With the study of a defect (r2SCAN, against HSE06's band edges), we obtain for an O vacancy (VO) in beta-diboron trioxide a defect formation energy E_f (E_F at midgap, most favorable chemical potentials) of 2.13 eV.
With the study of a defect (r2SCAN, against HSE06's band edges), we obtain for As on Ga's site in Ga5As3P2 [Imm2] a defect formation energy E_f (E_F at midgap, most favorable chemical potentials) of 1.74 eV.